crystal, space group, case, method, remark, result, observed
W2MoN3, Cm, -, r2SCAN meta-GGA, -, density of states within about 0.4 eV of the Fermi level 0.511 states/eV per atom, -
SnBiSbTe4, "R3m, rhombohedral", "two-dimensional crystal, 2L", TPSS, -, computed band gap 0.47 eV, -
(11-20) BaPbH6 surface, "R-3m, rhombohedral", slab thickness = 3.6 Å, PBE+D3(BJ), doubtful: it includes the strain energy of another functional's geometry, surface energy 0.37 J/m2, -
(110) B1 NaBr surface, -, slab thickness = 10.6 Å, SCAN, -, computed band gap 4.29 eV, bulk NaBr (Fm-3m): band gap = 7.4 eV